When tetragonal Sr5Cu2N4 (P4/ncc, #130) is calculated with DFT-r2SCAN, the hole mass (in the ab plane) is 10 m_e and the hole mass (along c) is 17 m_e.